Crystal & Case & Theory & Remark & Thermodynamic transition level (-3/-4) with respect to the valence band maximum of orthorhombic Hf₀.₅Zr₀.₅O₂ [eV] \\
\hline
an O vacancy with added 2 H near the interface of orthorhombic Hf0.5Zr0.5O2(100) on amorphous SiO2 & 5.9 Å into the orthorhombic Hf0.5Zr0.5O2 from interface 1 & r2SCAN meta-GGA & one site in one model; one charge is only metastable; the same calculation in HSE06 missed its lab check & 4.68 \\